Task: estimate the r²SCAN result for an O atom (bonded to 3 Ga at 1.86 to 2.10 Å) in amorphous InGaZnO<sub>4</sub> generated with a cooling rate of 3 K/ps (no defects, quench #1) (remark: such values missed their lab check; a learned potential made the glass).
Answer: ¹⁷O quadrupole coupling C_Q (eQV_zz/h) 4.79 MHz and EFG asymmetry parameter η 0.82

Q: What does transition-state theory on r2SCAN+rVV10 give for the reaction [C2F3O2]* + Mo(CO)6 → [C2F3O2]Mo(CO)5* + CO at a full inhibitor layer of CF3COOH (bound by CF3COOH + OH* → C2O2F3* + H2O; 3.4 per nm²) on amorphous SiO<sub>2</sub> surface with an OH density of 4.1 nm⁻² (in-plane cell area 1.45 nm², pressure of the gas 10 Pa) (remark: not checked against measurements; one patch of a glass that a learned potential made; the slab has a lower form; with estimated vibrations)?
A: The Arrhenius-form activation energy for release of the gaseous product from the surface at 250 °C is 0.06 eV, the log₁₀ of the Arrhenius prefactor for desorption of the gaseous reaction product, in s⁻¹, at 250 °C is 13.5 and the log10 of the first-order rate constant for desorption of the gaseous product in s⁻¹ at 250 °C is 12.9.